Calculated properties

## Cu2SnSiO6 (space group Pmm2), on the lattice of Cu2SnGeO6
r2SCAN+D3(BJ) results
calculated bandgap: 0.9 eV

## Pt5Ni (space group P4/mmm, no. 123)
EAM (force field) results
remark: without LO-TO splitting
highest-frequency Γ mode without LO–TO splitting: 228 1/cm

## AgInP2Se5S (space group P1, no. 1)
SevenNet-0+D3(BJ) (machine-learned potential) results
mean atomic volume: 23 Å^3/atom

## Na2CdSTe (space group P3m1, no. 156), sheared by +3.38% between the [1-100] and [0001] axes
MACE-MPA-0 (machine-learned potential) results
remark: without LO-TO splitting
highest-frequency Γ mode without LO–TO splitting: 229 1/cm

## CuGaTe2 (space group Cm)
BEEF-vdW results
N(E) within ~0.4 eV of E_F: 0.230 states/eV per atom

## NbPtMo2S8 (space group P-6m2, no. 187)
r2SCAN+D3(BJ) results
mean atomic volume: 19 Å^3/atom

## BiSbTe5 (space group Cm, no. 8), -1% strain applied along the [010] axis
PET-MAD-S 1.6+D3(BJ) (machine-learned potential) results
remark: without LO-TO splitting
highest-frequency Γ mode without LO–TO splitting: 182 1/cm

## Ti4Ni4In2BiSb (space group I-4, no. 82), (001) in-plane biaxial strain of -1%
DFT-PBEsol results
remark: without LO-TO splitting
highest-frequency Γ mode without LO–TO splitting: 273 1/cm